(101̄1)-oriented rhombohedral Sn₄Ir₃ surface (R3̄m), 7.1 Å film; HISS; work function 4.5 eV
(100)-oriented tetragonal Pt₃Ti surface (I4/mmm), 5.8 Å film; PET-OMAD-S (machine-learned potential); γ_surf 2.4 J m⁻²
monoclinic ordered Ba₀.₅Sr₀.₂₅Ca₀.₂₅Te (P2/m); TPSS; reciprocal of the direction-averaged inverse hole effective mass 0.386 m_e
orthorhombic Au₃Pt (Pmm2), V_Au× center (site 1 of 3), 32-atom cell; OFR2; electronic DOS in a window of about ±0.4 eV centered on the Fermi energy 0.455 states/eV per atom
In3BiTe4 (I4/mmm); PBEsol; K0 45 GPa
AgFeRh4Al2 (P4/mmm); MS1; electronic DOS in a window of about ±0.4 eV centered on the Fermi energy 0.493 states/eV per atom; spin polarization P close to the Fermi level -5.93 %; largest local magnetic moment (spin contribution) 3.333 μ_B
(010)-oriented orthorhombic SnAg₂Se₃ surface (Cmc2₁), 7.3 Å film; HSEsol; computed smallest direct gap 1.605 eV
Nb6Mn3O11 (P-3m1), neutral O vacancy (next to 2 Mn and 2 Nb), 40-atom cell; HSE06 (remark: not the ground state); computed largest eigenvalue gap in the neighborhood of the Fermi level 0.925 eV; computed energy of the lowest unoccupied state relative to the highest occupied state 0.925 eV; net magnetic moment of the simulation cell (spin only) 30 μ_B; largest local magnetic moment (spin contribution) 4.413 μ_B